Computed values

Calculations on MnSiGe (space group Fmm2, No. 42) with r²SCAN yield a magnetization M of 0.33 μ_B/atom.
With GGA-PBEsol, we obtain for Rb2LiMnH6 (space group P-3m1, No. 164) a magnetization M of 0.20 μ_B/atom.
Calculations on RuCo2Ni2RhAl6 (space group Pmm2, No. 25) with r²SCAN yield a magnetization M of 0.11 μ_B/atom.
With GGA-PBEsol, we obtain for a Sc3Mn2PdGe3(010) slab (space group Amm2, No. 38) (5.6 Å film) (remark: not the ground state) a magnetization M of 0.80 μ_B/atom.
With GGA-PBEsol, we obtain for a PrAl2Si2(10-11) slab (space group P-3m1, No. 164) (12.7 Å film) a magnetization M of 0.48 μ_B/atom.
Calculations on CoPt2 (space group P-62m, No. 189) with HSE (remark: doubtful: the run may have ended in a false, metastable or unconverged electronic or spin state) yield a magnetization M of 1.00 μ_B/atom.
With GGA-PBEsol, we obtain for Ca4Fe4P4C3N (space group I4mm, No. 107) a magnetization M of 0.14 μ_B/atom.
Calculations on a MnNi5(100) slab (space group Cmmm, No. 65) (5.2 Å film) with GGA-PBEsol yield a magnetization M of 1.09 μ_B/atom.
Calculations on a Ta2VO6(010) slab (space group C2/m, No. 12) (7.4 Å film) with TM yield a magnetization M of 0.33 μ_B/atom.
Calculations on the (100) surface of NdY3S6 (space group P21/m) (10.3 Å film) with HSE yield a magnetization M of 0.30 μ_B/atom.
Calculations on a FeZn(110) slab (space group P4/mmm, No. 123) (7.1 Å film) with LDA yield a magnetization M of 1.22 μ_B/atom.
Calculations on Ir4Co (space group I4/m, No. 87) with PBEsol+SOC yield a magnetization M of 0.25 μ_B/atom.
With GGA-PBEsol, we obtain for PrZnSbO (space group P4/nmm, No. 129) a magnetization M of 0.50 μ_B/atom.
Calculations on MnBe3Se4 (space group P-43m, No. 215) with GGA-PBEsol (remark: not the ground state) yield a magnetization M of 0.62 μ_B/atom.
Calculations on a SrCuCo2F8(010) slab (space group Cmmm, No. 65) (7.2 Å film) with GGA-PBEsol yield a magnetization M of 0.58 μ_B/atom.
With GGA-PBEsol, we obtain for a MnRh5In4(101) slab (space group P4/mmm, No. 123) (9.3 Å film) a magnetization M of 0.43 μ_B/atom.